At the r²SCAN level, Al- or Ga-site Si at the Al0.5Ga0.5As-on-GaAs(001) interface (0.78×10¹⁴/cm²) shows a segregation energy (from the interior of GaAs) of 0.03 eV and a segregation energy (from the interior of Al0.5Ga0.5As) of -0.01 eV.